Calculated properties

We ran PBE on Cs2AgBi (Cmcm) and found that its highest Γ-point phonon frequency of the simulation cell is 153.0 1/cm.
We ran RPBE+D3 on ordered InSb0.5As0.5 (P-4m2, tetragonal) and found that its highest Γ-point phonon frequency of the simulation cell is 190.1 1/cm and its excess enthalpy over a mechanical mixture of F-43m InAs and F-43m InSb is 19.84 meV atom⁻¹.
We ran r2SCAN on chalcopyrite magnesium silicon arsenide (I-42d, tetragonal) and found that its highest Γ-point phonon frequency of the simulation cell is 393.0 1/cm.
When CuAu-ordered In0.5Ga0.5P (P-4m2, tetragonal) is calculated with PBEsol+D3, the highest Γ-point phonon frequency of the simulation cell is 372.0 1/cm.
We ran MACE-MPA-0 (machine-learned potential) on BeMg3O4 (Cm, monoclinic) and found that its highest Γ-point phonon frequency of the simulation cell is 677.4 1/cm.
We ran PET-OMat-S (machine-learned potential) on GdN (Fm-3m) and found that its highest Γ-point phonon frequency of the simulation cell is 338.7 1/cm.
When rock salt sodium fluoride is calculated with PBEsol, the highest Γ-point phonon frequency of the simulation cell is 281.0 1/cm.
We ran MACE-MPA-0 (machine-learned potential) on ordered Si1.5Ge0.5N2O (P1, triclinic) and found that its highest Γ-point phonon frequency of the simulation cell is 1021 1/cm and its excess enthalpy over a mechanical mixture of Cmc21 Si2N2O and Cmc21 Ge2N2O is 2.099 meV atom⁻¹.
When ordered PbSnTe0.5Se1.5 (I4/mmm, tetragonal) is calculated with PET-OMat-S (machine-learned potential), the highest Γ-point phonon frequency of the simulation cell is 124.0 1/cm.
When Hf6ZrSnO16 (Amm2) is calculated with MACE-MPA-0 (machine-learned potential), the highest Γ-point phonon frequency of the simulation cell is 715.1 1/cm.
We ran PBE on MgZn3O4 (Pm-3m) and found that its highest Γ-point phonon frequency of the simulation cell is 457.4 1/cm and its excess enthalpy over a mechanical mixture of Fm-3m MgO and Fm-3m ZnO is -4.133 meV atom⁻¹.
We ran PBE on N4ScTi3 (Pm-3m, cubic) and found that its highest Γ-point phonon frequency of the simulation cell is 617.1 1/cm and its excess enthalpy over a mechanical mixture of Fm-3m ScN and Fm-3m TiN is 30.87 meV atom⁻¹.